Simulation summary

bare Mo(110), surface Mo atom (bonded to 10 Mo, and to 2 N of the adsorbate; level with the adsorbate-free surface's top heavy atom; one of 2 alike) beside reacted N2O (split into N2 (on Mo) and O (on Mo)), coverage 0.89 per nm² by PBEsol ΔSCF on r2SCAN+rVV10 geometries (remark: other products may be lower) → core-level Mo 3d5/2 binding energy (from the Fermi level, calibrated to one measured line) 227.85 eV, core-level Mo 3d5/2 binding-energy shift (relative to the substrate's own line) -0.05 eV